Computed values

compound  symmetry  system  method  remark  result
cobalt nickel silicide (Co3NiSi8)  Pm-3m  (110)-plane biaxial strain: -4.5%, cell clamped out of plane  PBE  -  mean nearest-neighbour distance 2.235 Å; shortest Co–neighbor distance in the first coordination shell 2.233 Å; largest Co–ligand distance in the first coordination shell 2.269 Å
ZnSiN2  P3m1  -  PET-MAD-S 1.6 (machine-learned potential)  -  heat of formation -0.68 eV per atom
HfSnGe2O8  Cmm2  +2.4% equibiaxial strain in (010)  LDA  -  conduction-band effective mass 0.23 m_0
cesium cobalt selenide (Cs2CoSe2)  Ibam  -  HSE06  not the ground state  largest on-site spin moment 2.411 μB